Calculated properties

In experiments on Pt (Fm-3m), the plasma energy is 6.6 eV (300 K, infrared Drude fit). With r²SCAN, we obtain for Pt an average DOS within approximately ±0.2 eV of the Fermi level of 1.800 states/eV per atom, an avg. Fermi velocity vF of 4.158 10⁵ m/s, a direction-averaged ωp of 8.634 eV and a mean ρ0 × λ over crystal directions of 3.665 10⁻¹⁶ Ω m². With GGA-PBEsol, we obtain for CaZrGa2Pb2 in Amm2 an average DOS within approximately ±0.2 eV of the Fermi level of 0.552 states/eV per atom.